Calculated properties

Q: What does r2SCAN give for an H on metal at an O vacancy holding one H (charge +1) in amorphous In-Zn oxide (In:Zn = 1:3) (remark: such values missed their lab check, which had only other elements; a learned potential made the glass; some sites aren't minima in HSE06; some sites include a lasting rearrangement of the glass)?
A: The average absolute quadrupolar coupling constant C_Q of H-2, 8 sites bonded to 2 Zn is 0.050 MHz.

Task: estimate the r2SCAN result for interstitial Ni at the 90° Shockley partial in Si in Fd-3m (Burgers vector 1/6⟨112⟩, line along ⟨110⟩, glide plane (111), core structure: glide set, with the single-period reconstruction, one defect per 15.4 Å of line).
Answer: nearest-neighbor distance of Ni at the dislocation core, charge state 0 2.22 angstrom, Löwdin Q(Ni), core site, charge state 0 0.51 e, distance of the lowest-energy site from the dislocation core centre, charge state 0 2.2 angstrom and excess Voronoi cell volume in the defect-free core at its preferred segregation site (charge state 0) 2.7 %

Task: estimate the PBEsol ΔSCF on r2SCAN+rVV10 geometries result for an F atom (bonded to Si; one of 2 alike) of intact adsorbed SiF4 on monoclinic HfO2 with a fluorinated (001) face carrying bridging fluorine at an areal density of 7.6 nm⁻² (coverage 0.95 per nm²) (remark: its lab check passed, but had no case like this; one of several forms of this termination; the surface is metastable, as it has a lower form; at best metastable, as a reacted form is lower).
Answer: F 1s BE (vs. E_vac of the adsorbate-free surface, one-point calibration to experiment) 692.10 eV

Task: estimate the r2SCAN+rVV10 result for fluorinated anatase TiO2(101), with 5.2 terminal F and 5.2 bridging F per nm², after adsorbing 3.4 HF per nm² (1.16 nm² cell) (remark: a rebuilt layer, which a real surface needn't reach).
Answer: mean atoms-in-molecules (AIM) charge by Bader partitioning for added F with Ti coordination number 1 -0.62 e and mean length of the F-Ti bonds formed by added F with Ti coordination number 1 1.778 angstrom

Task: estimate the rev-vdW-DF2 on r2SCAN+rVV10 geometries result for the reaction Zn-O + NH3 → Zn-NH2 + H-O of one molecule with one Zn-O bond in amorphous ZnSnO3 (at one 2.09 Å bond picked as typical, with the attacked Zn bonded to 4 O, and the leaving O to 2 Sn and 1 Zn at angles of 95° and 140° to the bond) (remark: not checked against measurements; a learned potential made the glass; other bonds change too; the search is unsure in glasses with a metal).
Answer: energy of the unreacted molecule adjacent to the bond vs. the isolated molecule and guest-free glass 1.46 eV

Q: What does RPBE//r2SCAN+rVV10 give for the etch step (*N)2SiF2 + ClF3(g) → (*N)SiF3 + *N(ClF2) (ClF3 breaking the Si-N back bond; once the site has reacted with 1 HF) on amorphous Si3N4 with surface concentrations [F] = 4.3 nm⁻² and [NH] = 4.3 nm⁻² (at the Si that starts bonded to F at 1.58, F at 1.58, N at 1.72 and N at 1.74 Å, whose 1.72 Å bond breaks, 1.16 nm² cell) (remark: not checked against measurements; its edge-sharing tetrahedra may be unusually reactive; one patch of a glass that a learned potential made; one site of one small amorphous model; the surface is metastable, as it has a lower form)?
A: The product energy relative to the separated reactants is -1.20 eV.

Q: What does rev-vdW-DF2 give for the reaction Ir(EtCp)(cod)* → Ir(cod)* + (EtCp)* on Ir(211) precovered with 7.7 CO per nm² (1.82 nm² cell, cod: 1,5-cyclooctadiene) (remark: this method missed its lab check on clean surfaces' barriers; DFT didn't follow the whole path)?
A: The reaction barrier measured from the adsorbed reactant is 1.02 eV.

Task: estimate the HSE06 ΔSCF on r2SCAN+rVV10 geometries result for a Cl atom (bonded to Ge of the surface) of reacted Si2Cl6 (split into Cl5Si2 (on Ge) and Cl (on Ge)) on bare Ge(100), with buckled dimers (p(2×2)) (coverage 0.78 per nm²) (remark: not checked against measurements; other products may be lower).
Answer: Cl 2p3/2 XPS chemical shift referenced to the Cl atom bonded to Si in the free Si2Cl6 molecule -3.41 eV

Task: estimate the rev-vdW-DF2 result for fluorine interstitial in the subsurface region of Mo3Si(110) (Si-terminated) (the most weakly bound atom of an adsorbed layer of 10.3 F atoms/nm² (7 per cell), with the others left on the surface, most stable site up to 2.15 Å deep).
Answer: vertical position of F above the clean surface's outermost atoms -2.66 angstrom, distance between F and the closest Si atom 1.82 angstrom, distance between F and the closest Mo atom 2.08 angstrom, r(F···F) to the closest other F in the layer 4.43 angstrom and F Bader charge -0.92 e

Q: What does r2SCAN+rVV10 give for a zb-AlN supercell whose cation sublattice is 8.33% silicon and whose anion sublattice is 8.33% carbon (stress-free, one quasi-random Al44Si4C4N44 cell) (remark: not checked against measurements)?
A: The a-axis length is 4.366 angstrom.

Q: What does RPBE+D4 give for C diffusion along the coherent interface of Cu(111) with two sheets of h-BN (matched at 1:1 surface cells, rotated by 0°, BN strained by 0.7% and 0.7%) (remark: the same calculation in r2SCAN missed its lab check; an idealized interface)?
A: The energy of substitutional C relative to the lowest-energy C configuration there is 0.65 eV and the excess energy of C on an interstitial site over the most favorable C configuration there is 0.00 eV.

Task: estimate the r2SCAN+rVV10 result for a vacuum-separated HfO2 (001) slab containing 6 cation planes and constructed from the antipolar orthorhombic structure (space group Pbca) (indexed on a 10.0 × 5.2 × 5.0 Å cell, bare, doped with 1 La for Hf and 1 interstitial H per 52 Å² cell, dopants in the second cation layer) (remark: not checked against measurements; includes a move of the H to the surface).
Answer: mean doping-induced bond-vector change in cation layer 1 from the dopant-side face 0.35 angstrom, mean doping-induced bond-vector change in cation layer 2 from the dopant-side face 0.21 angstrom, mean doping-induced bond-vector change in cation layer 3 from the dopant-side face 0.04 angstrom, mean doping-induced bond-vector change in cation layer 4 from the dopant-side face 0.01 angstrom, mean doping-induced bond-vector change in cation layer 5 from the dopant-side face 0.00 angstrom and mean doping-induced bond-vector change in cation layer 6 from the dopant-side face 0.00 angstrom

Task: estimate the PBEsol result for C diffusion along the Σ9 (114)[1-10] symmetric tilt grain boundary in bcc Mo (remark: the same calculation in r2SCAN missed its lab check).
Answer: energy of substitutional C relative to the lowest-energy C configuration there 2.43 eV and excess energy of C on an interstitial site over the most favorable C configuration there 0.00 eV

Q: What does r2SCAN+rVV10 give for the etch step *Al + *NH2 + HCl(g) → *Al-Cl + NH3(g) (HCl turning NH2 into NH3; once the site has reacted with 1 HCl) on F/H-terminated AlN(10-10) (one F per surface Al, one H per surface N) (0.93 nm² cell) (remark: the saddle covers only a later part of the step)?
A: The ΔZPE‡ (relative to the adsorbed state) is -0.04 eV and the ZPE correction to the transition-state energy relative to the separated reactants is 0.00 eV.

Task: estimate the PBEsol result for randomly placed Ta atoms on Rh sites in Rh in Fm-3m (5.8 per 100 lattice sites).
Answer: minimum interatomic distance r_min for Ta-Ta pairs 2.92 angstrom, shortest Ta–Rh distance 2.55 angstrom and minimum interatomic distance r_min for Rh-Rh pairs 2.61 angstrom

Task: estimate the HSE06 ΔSCF on r2SCAN+rVV10 geometries result for an F atom (in ClF; bonded to Cl) of reacted ClF3 (split into ClF (on La) and 2 × F (on La)) on clean h-La2O3(0001) surface (coverage 0.83 per nm²) (remark: its lab check passed, but had no case like this; other products may be lower; a little less sure, as it converged slowly).
Answer: F 1s BE (vs. E_vac of the adsorbate-free surface, one-point calibration to experiment) 690.01 eV